First-principles data

Compound  Space group  Method  NN H–F separation [angstrom]  NN Ge–F separation [angstrom]  NN K–F separation [angstrom]
KGeH₂F₈  P-1  r2SCAN  0.95  1.76  2.75